DFT results

Task: estimate the ωB97M-V//ωB97X-D3(BJ) result for the Mo + H⁻ dissociation channel of gas-phase MoH⁻ (remark: not checked against measurements; a ground state's spin is unsure).
Answer: energy change on dissociation at 0 K 2.13 eV

Task: estimate the ωB97M-V//ωB97X-D3(BJ) result for the process AuBr₃(g) + e⁻ → AuBr₂⁺(g, rearranged) + Br(g) + 2e⁻ (remark: not checked against measurements; a ground state's spin is unsure).
Answer: minimum energy thermochemically required for the reaction at 0 K 10.74 eV

Task: estimate the r2SCAN on HSE06 geometries result for Ti at the Si position in sinoite (disilicon dinitride oxide) (charge -1, spin 1/2, about C1 symmetry, nucleus: Si with 1 O at 1.64 Å and 3 N at 1.67 to 1.74 Å, 3.09 Å from the atom with the most spin).
Answer: atomic spin population (Voronoi partitioning) 0.011 electrons

Task: estimate the ωB97M-V//PBE0-D3(BJ) result for gaseous MoHCl3(NCMe)2 (NCMe: acetonitrile).
Answer: ground-state spin multiplicity, M = 2S + 1 3

Task: estimate the B2GP-PLYP-D3(BJ)//ωB97X-D3(BJ) result for the gas-phase ion-pair formation e⁻ + hfac → CF3CCHC(O)CF3⁺ (rearranged) + O⁻ + e⁻ (parent molecule: the neutral radical of the hexafluoroacetylacetonato ligand) (remark: not checked against measurements).
Answer: minimum energy thermochemically required for the reaction at 0 K 12.20 eV

Task: estimate the RPBE//rev-vdW-DF2 result for the dissociation of adsorbed HCO into adsorbed CO and H on Ru(101̄5) (remark: not checked against measurements).
Answer: reaction energy for separately adsorbed reactants and products -0.75 eV

Task: estimate the r²SCAN result for one impact of a neutral 25 eV Ar atom on fluorinated m-HfO₂(1̄11) slab with F coverage of 18.3 nm⁻² (incident along the normal, on a line that passes 1.14 Å from F 1.0 Å above the top and 1.30 Å from Hf 0.5 Å below the top, slab at 0 K) (remark: not checked against measurements; one trajectory, not a mean; too near zero to tell its sign).
Answer: post-impact energy of the relaxed slab and all species leaving it, kinetic energy excluded, with respect to the original slab and the isolated projectile -0.01 eV

Q: What does optB88-vdW//rev-vdW-DF2 give for Mo(CH₂CHCHCH₂)* + O* → Mo(CH₂CHCCH₂)* + OH* on Mo(110) (remark: this method puts whole depositions too far uphill; a bond is so stretched that an adsorbate may be little more than its pieces)?
A: The reaction energy for separately adsorbed reactants and products is 0.98 eV.

Q: What does r2SCAN with half a core hole give for an O atom (neighbours Zn at 1.89 Å (which has 4 O), Zn at 1.95 Å (5 O), In at 2.02 Å (5 O); 3.09 Å from the defect) at an O vacancy (charge +2; the missing O was bonded to 1 In, 1 Ga and 2 Zn; nearest metals In at 2.4 Å, Zn at 2.4 Å, Ga at 2.6 Å, Zn at 3.0 Å and Zn at 3.2 Å) in non-crystalline InGaZnO₄ formed by cooling at 270 kelvin per picosecond (spectral broadening 1 eV, measured ZnO peak used as the energy calibration standard) (remark: not checked against measurements; a learned potential made the glass)?
A: The maximum cross-section σ_max of the 1st of 3 O K-edge absorption peaks is 0.88 Mb, the absolute height of the 2nd of 3 peaks in the oxygen K-edge absorption spectrum is 0.74 Mb and the σ_abs at the 3rd of 3 O K-edge peaks is 0.88 Mb.

Q: What does r2SCAN+rVV10 give for a free-standing (01-12) film of 8 cation layers cut from α (corundum, R-3c) Ga2O3 (indexed on a 5.0 × 5.0 × 13.4 Å cell, bare) (remark: not checked against measurements)?
A: The mean bond distance from surface O to its 3 nearest-neighbor cations is 1.94 Å, the average Bader charge of surface O_3c is -1.26 e, the mean bond distance from surface O to its 4 nearest-neighbor cations is 2.02 Å and the average Bader charge of surface O_4c is -1.29 e.

Task: estimate the r²SCAN result for an O atom (bonded to 2 In and 1 Zn; 3.52 Å from the defect) at interstitial H (charge +1; as a hydroxyl; nearest metals Zn at 2.3 Å, Ga at 2.4 Å, Zn at 2.9 Å, Zn at 3.0 Å and In at 3.0 Å) in amorphous phase of In-Ga-Zn-O with 2:1:1 cation stoichiometry (remark: such values missed their lab check; a learned potential made the glass; the structure isn't a minimum in HSE06).
Answer: electric quadrupole coupling constant C_Q of the O-17 nucleus 3.73 MHz and quadrupolar asymmetry parameter η_Q 0.22

Q: What does rev-vdW-DF2 give for solid Al(C9H15N2)(Me)2 (C9H15N2 has SMILES CC(C)(C)NCc1ccc[n-]1) (molecular crystal in the P21/c structure, primitive cell of 4 formula units)?
A: The density ρ is 1.095 g/cm^3 and the unit cell dimension along the unique axis is 12.691 Å.